the (101) face of low cristobalite (SiO2), initially with 4.9 surface F atoms/nm², following HF uptake of 0.6 molecules/nm² (A = 1.63 nm² per surface cell) was studied in r2SCAN+rVV10 (remark: a rebuilt layer, which a real surface needn't reach; from a provisional projection), where its bond-averaged F-Si ICOHP for added F atoms with Si coordination number 1 equals -9.08 eV and its ICOBI bond index of the F–Si bonds, averaged over added F with Si coordination number 1 equals 0.67.
Within PBEsol on HSE06 geometries, Ga on Si's site next to a vacancy of Si in diamond cubic Si in Fd-3m (charge 0, spin 1/2, about Cs symmetry, nucleus: Si with 3 Si at 2.37 to 2.44 Å, 3.73 Å from the atom with the most spin, mean of 2 alike) (remark: the isotropic part lacks core polarization) is found to have a ²⁹Si a_iso of -64.4 MHz and a silicon-29 dipolar hyperfine coupling constant (A∥ − A_iso)/2 of -4.29 MHz.
Within DFT (r2SCAN), wz-AlN with a cation-site Sc concentration of 29.2% (fully relaxed, one Al34Sc14N48 SQS, uniform switching through the layered hexagonal (P6_3/mmc) structure) (remark: the same calculation in r2SCAN+rVV10 missed its lab check; real films switch at far lower fields) is found to have an intrinsic coercive field for forward switching, from the steepest slope of the energy path of 16.5 MV/cm and a theoretical intrinsic coercivity from the steepest slope of the polarization-reversal path, backward of 16.2 MV/cm.
Within transition-state theory on optB88-vdW//r2SCAN+rVV10, the reaction N-H* + TiCl4 → N-TiCl3* + HCl at a full inhibitor layer of acetylacetone (enol) (bound by Hacac + NH2* → C5H7O2* + NH3; 3.4 per nm²), less one molecule per cell, on NH2/NH-terminated amorphous Si3N4 (4.3 NH2/nm², 4.3 NH/nm²) (in-plane cell area 1.16 nm², pressure of the gas 10 Pa) (remark: not checked against measurements; its edge-sharing tetrahedra may be unusually reactive; one patch of a glass that a learned potential made; the slab has a lower form; with estimated vibrations) is found to have a log10 of net reaction events per site per second at 150 °C, disregarding competing reactions of -12.2, a log10 of net reaction events per site per second at 250 °C, disregarding competing reactions of -10.1 and a log10 of net reaction events per site per second at 350 °C, disregarding competing reactions of -8.6.